{"formula": "Cu2O(100) with 5.6 bridging OH per nm² (a model of copper's native oxide)", "case": "reaction Hf(NO3)4 → Hf(NO3)3* + NO3*, 1.43 nm² cell, gas at 10 Pa", "xc": "transition-state theory on r2SCAN+rVV10", "remark": "this method missed its lab check on sticking probabilities; the product can fall back, so it assumes a further step that takes 1 s; with estimated vibrations", "log10(r_net / s⁻¹) per site at 150 °C, competing reactions neglected": -2.5, "log10(r_net / s⁻¹) per site at 250 °C, competing reactions neglected": -0.1, "log10(r_net / s⁻¹) per site at 350 °C, competing reactions neglected": -1.2, "log10(r_net / s⁻¹) per site at 450 °C, competing reactions neglected": -3.1}
{"formula": "interstitial oxygen in a stack of amorphous Al2O3 sandwiched between W(110) electrodes", "case": "interface #1, 2.2 Å from the electrode's outermost atomic layer, 8.8×10¹³/cm²", "xc": "r2SCAN", "remark": "one site in one model", "nearest-neighbour distance of the O atom (O–Al) [Å]": 1.75}
{"formula": "H2 as a molecular interstitial in an amorphous oxide with cation composition In:Ga = 1:5", "xc": "DD-PBE0", "remark": "a learned potential made the glass; not checked against measurements", "spread (1σ) over sites adjacent to voids in the lowest barrier for an elementary H2 diffusion step at charge 0 [eV]": 0.37, "standard deviation across sites adjoining voids of the lowest barrier height ΔE‡ for one-step conversion of H2 to M–H plus hydroxyl (net charge 0) [eV]": 0.23}
{"formula": "amorphous TiO2 with 4.1×10¹⁴ OH/cm²", "case": "reaction O-H* + HfCl4 → O-HfCl3* + HCl at a full inhibitor layer of trimethoxy(propyl)silane (bound by Si(nPr)(OMe)3 + H* → SiC5H13O2* + CH4O; 2.0 per nm²), less one molecule per cell,, at a gas pressure of 10 Pa, in a 1.46 nm² simulation cell", "xc": "transition-state theory on HSE06-D3(BJ)//r2SCAN+rVV10", "remark": "not checked against measurements; one patch of a glass that a learned potential made; with estimated vibrations", "EA (Arrhenius) for volatile product desorption at 250 °C [eV]": 0.52, "log10 k in s⁻¹ for the product desorption step at 250 °C": 10.8}
{"formula": "GB diffusion of In in fcc Cu, Σ9 (221)[1-10] symmetric tilt boundary", "xc": "r2SCAN", "remark": "this method missed its lab check", "solute segregation energy from the preferred site in bulk copper (negative for binding) [eV]": -0.46}
{"formula": "amorphous Ga-Zn oxide (Ga:Zn = 1:5)", "case": "Zn atom (bonded to 4 O; 3.77 Å from the defect) at interstitial H (charge -1; as a hydroxyl; nearest metals Ga at 2.4 Å, Zn at 2.5 Å, Zn at 2.5 Å, Zn at 2.6 Å and Zn at 3.0 Å)", "xc": "HSE06 on r2SCAN geometries", "remark": "such values missed their lab check; a learned potential made the glass; it may ionize in a larger cell; metals trap two of the electrons, and in HSE06 such forms are almost never as stable as charge +1; includes a lasting rearrangement of the glass", "⁶⁷Zn C_Q [MHz]": -20.9}
{"formula": "non-crystalline In–Ga–Zn oxide with [In]:[Ga]:[Zn] = 4:1:1", "case": "O atom (bonded to 4 In; 2.94 Å from the defect) at an O vacancy holding one H (charge +1; as H on metal; the missing O was bonded to 2 In and 1 Ga; nearest metals In at 2.0 Å, In at 2.2 Å, Ga at 2.9 Å, In at 3.3 Å and In at 3.9 Å)", "xc": "LAK on r2SCAN geometries", "remark": "such values missed their lab check; a learned potential made the glass; includes a lasting rearrangement of the glass", "¹⁷O quadrupole coupling C_Q (eQV_zz/h) [MHz]": -2.02}
{"formula": "TaF2* + NH2* formation from Ta(NH2)F2* on the (10-11) plane of ε-TaN with a terminating N layer", "xc": "rev-vdW-DF2", "breaking Ta-N bond distance at the TS [Å]": 3.06, "TS imaginary mode frequency with a frozen slab (absolute value) [1/cm]": 116, "net QTAIM charge on the adsorbate in the transition state [e]": -0.04, "ZPE correction to the forward barrier [eV]": -0.02}
{"formula": "m-ZrO2 (space group P21/c) with substitutional La at 6.25% of cation sites and F at 3.12% of anion sites", "case": "0 GPa, Zr30La2O62F2 quasirandom supercell, single configuration", "xc": "r2SCAN", "one third of the trace of the static dielectric tensor at fixed strain": 20.7, "lowest principal clamped static permittivity ε^S": 17.4, "intermediate principal static dielectric constant (strain-clamped)": 21.3, "greatest principal value of the static relative permittivity tensor at zero strain change": 23.3}
{"formula": "Si2N2O", "sg": "Cmc21", "case": "B on Si's site, charge 0, spin 1/2, about C1 symmetry, nucleus: O with 2 Si at 1.62 to 1.64 Å, 2.77 Å from the atom with the most spin", "xc": "HSE06", "¹⁷O principal hyperfine coupling constant (smallest in magnitude) [MHz]": 0.48, "principal component of A(¹⁷O) with the second-largest magnitude [MHz]": 0.56, "¹⁷O A-tensor eigenvalue of largest magnitude [MHz]": -11.8, "core spin-polarisation contribution to A_iso(¹⁷O) [MHz]": 3.18}
{"formula": "Ta", "sg": "Im-3m", "case": "free-standing 0.49 nm diameter [111] nanowire, 3 atoms per repeat", "xc": "RPBE on rescaled r2SCAN geometries", "remark": "this method missed its lab check on elements' work functions", "workfunction ϕ [eV]": 3.93}
{"formula": "EtOH adsorbed on hydroxylated wurtzite ZnO(0001), with 5.6 bridging OH per nm²", "case": "0.92 intact molecules per nm²", "xc": "RPBE-D3//r2SCAN+rVV10", "remark": "not checked against measurements; the slab has an unscreened polarization field; at best metastable, as a reacted form is lower in r2SCAN+rVV10; a bond of the surface opens", "electronic adsorption energy ΔE_ads, exothermic negative [eV]": -1.36}